Simulation summary

compound & symmetry & case & method & result \\
\hline
Cr$_{3}$Rh (110) surface & No. 223 & terminated by half a layer of Rh over Cr & DFT (r2SCAN) & surface energy averaged over both terminations 2.24 J/m²; mean tensile surface stress τ (in-plane average) 0.7 N/m \\
Sn$_{4}$Te$_{5}$ (10$\bar{1}$0) surface & No. 164 & terminated by Sn$_{2}$Te over SnTe$_{2}$ and, on the other side, terminated by SnTe$_{2}$ over SnTe$_{2}$ & r2SCAN+rVV10 & surface energy averaged over both terminations 0.49 J/m²; mean tensile surface stress τ (in-plane average) 0.3 N/m \\
Cu3Au-type Mn$_{3}$Ge (100) surface & - & terminated by Ge over Mn and, on the other side, terminated by 2 Mn over Mn & DFT (r2SCAN) & surface energy averaged over both terminations 1.53 J/m²; mean tensile surface stress τ (in-plane average) 0.5 N/m \\
Ti3WIr2 & Cmmm & (130) surface, ending in 3 Ti over WIr2 and, on the other side, ending in WIr2 over 3 Ti & DFT (r2SCAN) & surface energy averaged over both terminations 3.22 J/m²; mean tensile surface stress τ (in-plane average) 1.9 N/m \\
molybdenum sulfide selenide (0001) surface & No. 187 & terminated by Se over Mo and, on the other side, terminated by S over Mo & r2SCAN+rVV10 & surface energy averaged over both terminations 0.20 J/m²; E$_{cleav}$ 24.8 meV/Å²; mean tensile surface stress τ (in-plane average) 0.0 N/m \\
Y$_{5}$Sn$_{3}$ (10$\bar{1}$0) surface & No. 193 & terminated by YSn over Y and, on the other side, terminated by Y over Y and Sn & DFT (r2SCAN) & surface energy averaged over both terminations 1.18 J/m²; mean tensile surface stress τ (in-plane average) 0.6 N/m \\
Y$_{3}$SbTe$_{2}$ (011) surface & No. 71 & terminated by half a layer of Te over Y and Te and, on the other side, terminated by half a layer of Te over Y and Sb & r2SCAN+rVV10 & surface energy averaged over both terminations 0.93 J/m²; mean tensile surface stress τ (in-plane average) 1.0 N/m \\
HfCo$_{6}$Ge$_{6}$ (0001) surface & No. 191 & terminated by 2 Ge over Ge and, on the other side, terminated by Ge over 3 Co & DFT (r2SCAN) & surface energy averaged over both terminations 1.91 J/m²; mean tensile surface stress τ (in-plane average) 3.8 N/m \\